MS-B86bl predicts that K substituting for Sr in Ba2SrTaO6 [P21/c] (1 in 4) (remark: doubtful: it includes the strain energy of another functional's geometry) has a substitution energy of 4.8 eV.
HSE03 gives the (100) surface of Ca2CuFeO3Se [P4/nmm] (5.7 Å film) a largest on-site spin moment of 3.927 μB.
PET-OMAD-S (machine-learned potential) predicts that a neutral W-on-Zr antisite in ZrWTi3C5 [R3m] (40-atom cell, from the pure elements) has a ΔEf of 1.0 eV.
DFT (PBEsol) gives the sodium cobalt selenide Na2CoSe2 [Ibam, no. 72] (remark: not the ground state) a N(E) within ~0.4 eV of EF of 0.689 states/eV per atom, a spin polarization near the Fermi level of -45.04 % and a largest on-site spin moment of 2.075 μB.
DFT (r2SCAN) predicts that an Al5P2AsSb2(11-20) slab [R3m, no. 160] (4.1 Å film) has an electron affinity of 3.7 eV.
HSE12s predicts that silver permanganate (AgMnO4) [P21/c, no. 14] has a calculated band gap of 1.5 eV.
PET-OMat-S (machine-learned potential) gives GaAlAsSb [Pmc21] a formation energy per atom of -0.2 eV atom⁻¹.
PBEsol+DMFT gives a neutral Sn self-interstitial in copper iron tin sulfide (Cu2FeSnS4) [P-42m, no. 111] (32-atom cell) a largest persistent d-electron local moment in the paramagnet of 3.144 μB and a largest instantaneous d-electron local moment of 3.243 μB.
DFT (PBEsol) gives K3NbSe2Te2 [Fmm2, no. 42] a formation energy per atom of -0.9 eV atom⁻¹.
DFT (LDA) gives ZrFe4SiGe [Cmmm, no. 65] (remark: doubtful: it includes the strain energy of another functional's geometry) an enthalpy of mixing ΔH_mix from the P42/mnm end members ZrFe4Si2 and ZrFe4Ge2 of 0.549 meV per atom.
optB88-vdW predicts that the (101) surface plane of Sc-Ru-Au compound Sc3Ru2Au [P4/mmm, no. 123] (12.3 Å film) has a calculated band gap of 0.0 eV.
BEEF-vdW gives the (11-20) surface of CsLiTlBi [R3m] (4.9 Å film) a VBM depth below vacuum of 3.6 eV.
MS1 predicts that Zn2GeSiAs4 [I-4, no. 82] (remark: doubtful) has a me* of 0.17 m₀.
hybrid DFT (HSE06) predicts that the Ta-Rh compound TaRh [Pmma, no. 51] has a N(E) within ~0.4 eV of EF of 0.639 states/eV per atom.
DFT (LDA) predicts that Ru4Pt3 [I4/mmm] has a calculated band gap of 0.0 eV.
optB88-vdW predicts that Mg3IrZn8 [P3m1] has a N(E) within ~0.4 eV of EF of 0.270 states/eV per atom.
HISS+SOC gives Sr2ZnO2I2 [I4/mmm, no. 139] a calculated band gap of 3.8 eV.
DFT (r2SCAN) predicts that FeNiGa2 [P4/mmm] has a unit-cell parameter a of 4.001 angstrom and a c of 2.928 angstrom.
DFT (r2SCAN) gives the (10-10) surface plane of platinum telluride PtTe [P63/mmc, no. 194] (7.3 Å film) a N(E) within ~0.2 eV of EF of 0.521 states/eV per atom.
GFN1-xTB (tight binding) gives a N substitutional on S (3-fold site) in magnesium titanium sulfide MgTi4S8 [R-3m, no. 166] (1 in 32) a N(E) within ~0.4 eV of EF of 1.837 states/eV per atom.
vdW-DF-cx gives Sc6Sb3AsSe2 [C2/m] a N(E) within ~0.4 eV of EF of 0.414 states/eV per atom.
PET-OMAD-S (machine-learned potential) gives the (110) surface plane of Nb-Rh-Al compound NbRhAl2 [P4/mmm, no. 123] (6.2 Å film) a surface formation energy of 1.9 J m⁻².
hybrid DFT (HSE06) predicts that the (100) surface plane of La-Au-Zn-Ga compound LaAu2ZnGa [I-4m2, no. 119] (4.3 Å film) has a calculated band gap of 0.0 eV.
PBEsol0 gives silver tetrabromomercurate (Ag2HgBr4) [I-4, no. 82] a bulk modulus B0 of 12 GPa.